First-principles data

Compound; Case; Method; Remark; Result
amorphous SiO2 with 4.1 OH per nm²; etch step (*O)2SiF(OH) + HF(g) + H2O(g) → (*O)SiF2(OH) + *OH + H2O(g) (HF breaking the Si-O back bond, with H2O as the proton's relay), at a site where one Si atom starts bonded to F at 1.59, O at 1.59, O at 1.61, O at 1.63 Å, 1.45 nm² cell; HSE06-D3(BJ)//r2SCAN+rVV10; "not checked against measurements; one patch of a glass that a learned potential made; one site of one small amorphous model; the reference surface relaxed to a lower form; the surface is metastable, as it has a lower form"; "pre-reaction coadsorption energy of both molecules, negative when bound -1.16 eV; ΔEr from isolated reactants to desorbed products -0.28 eV; reaction energy from the separated reactants to the separated products, at the best site found -0.62 eV; ΔE from separated reactants to adsorbed products, prior to desorption -0.94 eV"
Si(111), with one H on each top Si atom; etch step (*Si)3Si(OH) + H2O(g) + H2O(g) → (*Si)2Si(OH)2 + *SiH + H2O(g) (H2O breaking the Si-Si back bond, with a second H2O as the proton's relay), 1.15 nm² cell; r2SCAN+rVV10; not checked against measurements; "ΔE_ads of the co-adsorbed reactant pair (negative if favorable) -0.92 eV; relative energy of the separated products (separated reactants = 0) -0.11 eV; reaction energy from separated reactants to separated products at the most favorable site found -0.19 eV; reaction energy before product desorption (relative to isolated reactants) -0.38 eV; desorption energy of the gas-phase product 0.27 eV"